Simulation summary

harmonic transition-state theory on RPBE//rev-vdW-DF2 gives the elementary step HCOOH* ⟶ HCOO* + H* on a Ru(10-15) surface precovered with trimethylenemethane, C(CH2)3, at 2.2 nm⁻² (1.35 nm² cell, tmm: trimethylenemethane) (remark: the layer has a lower arrangement that the search missed; the barrier may be too high, as the path starts above the reactants' lowest state; counts from the reactant's rearranged layer; the top may be too high, as its layer is in a higher form than the reactant's; the search may have missed a lower arrangement of the layer; any barrier to entering the layer is left out) a log10 of the probability of reaction per impinging gas molecule at 300 °C, provided the layer does not block it of -2.6.
harmonic transition-state theory on RPBE//rev-vdW-DF2 predicts that RhH(CO)4* → RhH(CO)3* + CO* on Rh(111) precovered with 7.9 O atoms/nm² (1.01 nm² of surface per periodic cell) (remark: the layer rearranges into a higher form than its reference, and a lower one may exist; the search may have missed a lower arrangement of the layer; no saddle, and the path may rise further; may be too fast, as any rise to the separated fragments isn't counted) has a log10 of the probability of reaction per impinging gas molecule at 300 °C, provided the layer does not block it of -11.5.